{"formula": "trigonal Sn3S5Se", "sg": "P3m1", "case": "-2.25% (0001) biaxial strain", "xc": "DFT-LDA", "conduction-band effective mass [m_e]": 0.31}